1. Fe₁₀O₉F₁₁ (P1, #1): r2SCAN+U NN Fe–O separation 1.85 Å, NN Fe–F separation 1.99 Å
2. Sn₅NiY₃ (P-62m, #189): r²SCAN NN Ni–Sn separation 2.77 Å, NN Y–Ni separation 2.91 Å, Sn–Sn nearest-neighbor distance 3.05 Å
3. Zn₃Pt₅La₂ (Ibam, #72): r²SCAN NN Pt–Zn separation 2.50 Å, NN La–Pt separation 3.04 Å
4. Au₂La₈Si (C2/m, #12): r²SCAN NN La–Au separation 3.02 Å, NN La–Si separation 3.12 Å
5. Ca2Pd6Si (R-3m): r²SCAN NN Pd–Si separation 2.33 Å, NN Ca–Pd separation 2.95 Å
6. lithium hexafluorotantalate (LiTaF₆) (R-3, #148): r²SCAN NN Ta–F separation 1.91 Å, NN Li–F separation 2.01 Å
7. Au₄AgMn (P4/mmm, #123): r²SCAN NN Mn–Au separation 2.80 Å, NN Ag–Au separation 2.85 Å
8. NiNa₄PoO₆ (P-1, #2): r2SCAN+U NN Po–O separation 2.02 Å, NN Ni–O separation 2.10 Å, NN Na–O separation 2.26 Å
9. C₉H₇CrO₃ (P-1, #2): r2SCAN+rVV10 NN H–C separation 1.08 Å, NN C–O separation 1.16 Å, C–C nearest-neighbor distance 1.42 Å, NN Cr–C separation 1.81 Å
10. AuCu₃Y₂ (Imm2, #44): r²SCAN Cu–Cu nearest-neighbor distance 2.33 Å, NN Cu–Au separation 2.50 Å, NN Y–Cu separation 2.98 Å
11. Cr3NiRh4 (I4/mmm): r²SCAN NN Cr–Rh separation 2.61 Å, NN Ni–Rh separation 2.61 Å
12. Zr2S3 (R-3): r²SCAN NN Zr–S separation 2.59 Å
13. Pt₆Pd₂La₂P (Amm2, #38): r²SCAN NN Pt–P separation 2.24 Å, NN Pd–P separation 2.28 Å, Pt–Pt nearest-neighbor distance 2.67 Å, NN La–Pt separation 3.02 Å
14. SnRuMg (Fdd2, #43): r²SCAN NN Mg–Ru separation 2.75 Å, NN Ru–Sn separation 2.77 Å
15. C12H10Br2CdN4S2 (C2/c): r2SCAN+rVV10 NN H–Br separation 2.69 Å
16. Co₈O₁₆TeAs₂ (P2₁/c, #14): r2SCAN+U NN As–O separation 1.68 Å, NN Te–O separation 1.93 Å, NN Co–O separation 1.96 Å